Simulation summary

A neutral C self-interstitial (C<sub>i</sub>) in rhombohedral W<sub>4</sub>C<sub>3</sub> (tungsten carbide) (R-3m) (28-atom cell) was studied in MS-B86bl, where its density of states within about 0.4 eV of the Fermi energy equals 0.462 states/eV per atom.

tetragonal RuRh<sub>2</sub>NiAl<sub>4</sub> intermetallic (P4mm) was studied in DFT-r2SCAN, where its density of states within about 0.2 eV of the Fermi energy equals 0.247 states/eV per atom.

Within DFT-r2SCAN, the (100) face of tetragonal AgBaSeF (P4/nmm) (6.5 Å film) is found to have a CBM depth below vacuum of 2.2 eV.

Within DFT-r2SCAN, a film with its surfaces parallel to the (11-20) planes of Ba<sub>2</sub>Pt intermetallic (about 9 Å thick, with Co for the outermost Pt) is found to have a WF of 2.1 eV.